First-principles data

With PBE, we obtain for InAl3O6 (Cm) a density of 4.527 g/cm³, a mean distance to the nearest neighbour of 1.854 Å, a lattice constant a of 12.12 Å, a lattice constant b of 3.029 Å, a lattice constant c of 6.040 Å and a β of the conventional cell of 105.1 °.